KNbSe2 [Cm] / HSE06 / theoretical bandgap energy: 1.33 eV